DFT results

Compound  Space group  Functional  Result
KDy3S4  P63/mmc  r²SCAN  energy of formation -2.23 eV/atom
tetragonal MgZnSe2  P-4m2, No. 115  an optimally tuned hybrid (PBE-based, with a spin-orbit correction)  theoretical excess of the least direct gap over the band gap, by the optimally tuned hybrid 0.00 eV
HfTaTc2  Fm-3m  r²SCAN  energy of formation -0.56 eV/atom
orthorhombic Li4Tb3Sn4  Immm, No. 71  r²SCAN  shear modulus 40 GPa; Young's modulus 96 GPa